Calculated properties

Q: What does r2SCAN+rVV10 give for the reaction MoCl5 → MoCl4* + Cl* (dissociative adsorption) on bare Co(0001) (0.84 nm² cell) (remark: the saddle covers only a later part of the step; the saddle may be that of another motion)?
A: The R(Mo-Cl) in the transition-state geometry, bond broken is 2.85 Å and the minimum possible magnitude of the imaginary frequency at the saddle point is 134 cm^-1.

Task: estimate the r2SCAN+rVV10 result for the reaction MoOCl4 → MoOCl3* + Cl* on NiSi(010) (bare, space group Pnma, shortest axis b) (1.13 nm² cell) (remark: a structure isn't fully relaxed; the slab has a lower form).
Answer: Mo–Cl separation at the saddle point for the bond that breaks 3.24 Å, lower bound on the saddle-point imaginary frequency 46 cm^-1 and zero-point energy correction to the transition-state energy relative to the separated reactants 0.03 eV

Q: What does r2SCAN+rVV10 give for the etch step *MoO2 + *Cl → MoO2Cl(g) (the Mo is an adatom, and takes Cl from the terrace) on Mo(110) with 3.6 Cl per nm² on its terrace (1.12 nm² cell)?
A: The r(Mo-Cl) at the TS, bond formed is 2.37 Å, the Mo-Cl interatomic distance at the saddle point, shorter of two bonds the reaction breaks is 4.09 Å, the Mo-Cl interatomic distance at the saddle point, longer of two bonds the reaction breaks is 5.76 Å and the lower bound on the imaginary frequency of the first-order saddle point is 75 cm^-1.

Task: estimate the r2SCAN+rVV10 result for the reaction Cl* + MoO2Cl2 → MoO2Cl3* (bound by one of its O in the place of that Cl) on 2×1-reconstructed Si(100) with both atoms of each dimer terminated by one Cl apiece (1.18 nm² cell).
Answer: dTS(Mo–Cl) of the bond formed in the reaction 2.65 Å, dTS(O–Si) of the bond formed in the reaction 1.71 Å, Cl–Si separation at the saddle point for the bond that breaks 2.46 Å and lower bound on the saddle-point imaginary frequency 48 cm^-1

Task: estimate the r2SCAN+rVV10 result for the reaction MoO2Cl* → MoO2* + Cl* (further dissociation; following MoO2Cl2 → MoO2Cl* + Cl*; the grafted Mo is bonded to two O of the surface) on bare (101) surface of anatase TiO2 (1.16 nm² cell).
Answer: R(Mo-Cl) in the transition-state geometry, bond broken 2.72 Å and minimum possible magnitude of the imaginary frequency at the saddle point 120 cm^-1

Task: estimate the r2SCAN+rVV10 result for the reaction MoCl4* → MoCl3* + Cl* (further dissociation; following MoCl5 → MoCl4* + Cl*; the grafted Mo is bonded to three Cu of the surface) on clean Cu(111) (0.88 nm² cell) (remark: the saddle may be that of another motion).
Answer: R(Mo-Cl) in the transition-state geometry, bond broken 4.01 Å and minimum possible magnitude of the imaginary frequency at the saddle point 22 cm^-1